gaseous HI, name: hydrogen iodide | CCSD(T)//ωB97X-D3(BJ) | vertical ionization energy 10.23 eV
gaseous SnMeBr2, name: dibromo(methyl)tin | CCSD(T)//ωB97X-D3(BJ) (remark: not checked against measurements) | vertical ionization energy 8.41 eV | adiabatic ionization energy 7.57 eV | vertical electron affinity 2.52 eV | adiabatic electron affinity 3.23 eV | anion vertical detachment energy 3.64 eV
gaseous As(OMe)3, name: trimethoxyarsine | ωB97M-V//ωB97X-D3(BJ) (remark: not checked against measurements) | vertical ionization energy 9.63 eV | adiabatic ionization energy 9.02 eV
gaseous Si(iPr)3, name: triisopropylsilicon | ωB97M-V//ωB97X-D3(BJ) (remark: not checked against measurements) | vertical ionization energy 6.74 eV | adiabatic ionization energy 5.72 eV | vertical electron affinity 0.53 eV | anion vertical detachment energy 1.61 eV
gaseous Al(hfac), name: (hexafluoroacetylacetonato)aluminium | ωB97M-V//ωB97X-D3(BJ) (remark: not checked against measurements) | vertical ionization energy 8.46 eV | adiabatic ionization energy 7.91 eV | vertical electron affinity 1.65 eV | adiabatic electron affinity 2.22 eV | anion vertical detachment energy 2.75 eV
gaseous HfCl(OMe)2, name: chlorodimethoxohafnium | CCSD(T)//ωB97X-D3(BJ) (remark: not checked against measurements) | vertical ionization energy 6.75 eV | adiabatic ionization energy 6.52 eV | vertical electron affinity 0.69 eV | adiabatic electron affinity 0.75 eV | anion vertical detachment energy 0.80 eV
gaseous MgH(OH), name: hydrido(hydroxo)magnesium | r2SCAN-D4//ωB97X-D3(BJ) (remark: not checked against measurements) | vertical ionization energy 10.00 eV | adiabatic ionization energy (the cation is rearranged) 7.19 eV | adiabatic electron affinity 0.32 eV | anion vertical detachment energy 0.79 eV
gaseous BBr3(OMe2), name: tribromo(dimethyl ether)boron | ωB97M-V//ωB97X-D3(BJ) (remark: not checked against measurements) | vertical ionization energy 9.50 eV | adiabatic ionization energy 9.02 eV | adiabatic electron affinity (the anion is in loosely held pieces) 1.98 eV | anion vertical detachment energy (the anion is in loosely held pieces) 5.21 eV